HSE06@PBE run on ordered Si₀.₅Ge₂.₅N₄ (#6), ε_[001] = -0.75%, uniaxial finished: calculated energy gap = 4.05 eV
PBEsol run on Cd₂Bi (#194) finished: volume per atom = 25.3 Å3/atom
PET-OMat-S (machine-learned potential) run on AuAg₂CuIn₁₂ (#25), -0.8% biaxial strain parallel to (100) finished: E_strain = 0.287 meV per atom, mean in-plane stress (negative in compression) = -0.227 GPa
PBEsol run on Pb3HfTi2O9 (Cmmm), at 8 GPa finished: calculated energy gap = 1.98 eV
SevenNet-l3i5 (machine-learned potential) run on MnNi2O4 (Fd-3m) (remark: not the ground state) finished: bulk modulus B = 150 GPa
PBEsol run on YScAlN₃ (#44), under 4 GPa pressure (remark: doubtful) finished: electron effective mass = 0.27 m₀
r2SCAN run on Ba₃HfTi₂O₉ (#25) finished: enthalpy of formation = -3.55 eV atom⁻¹
rSCAN run on YGa₃ (#221) (remark: doubtful: it includes the strain energy of another functional's geometry) finished: enthalpy of formation = -0.57 eV atom⁻¹